{"formula": "Al2BN3", "sg": "Cmc2_1, #36", "xc": "DFT-PBEsol", "calculated electronic band gap [eV]": 4.54}